With rev-vdW-DF2, we obtain for CaRh₆As₄ (space group P6̄m2, no. 187) a N(E) within ~0.4 eV of EF of 0.489 states/eV per atom. With DFT-LDA, we obtain for the (100) surface plane of FeRh₂Ge (space group I4/mmm, no. 139) (7.9 Å slab) a total magnetic moment per atom of 0.89 μ_B/atom. Calculations on NbW₃C₄ (space group Fmm2, no. 42) with PET-OMat-S (machine-learned potential) yield an aggregate shear-wave velocity VS of 4.216 km s⁻¹ and a θD from elastic constants of 627.9 K. Calculations on Sc6GeTe5 (space group C2/m) with MACE-MPA-0 (machine-learned potential) yield a shear modulus (VRH average) of 33.18 GPa, a VRH Young's modulus of 83.50 GPa, a Poisson's ratio (Voigt–Reuss–Hill average) of 0.258, a polycrystalline longitudinal elastic wave velocity vl of 4.344 km s⁻¹, an aggregate shear-wave velocity VS of 2.480 km s⁻¹ and a θD from elastic constants of 280.1 K.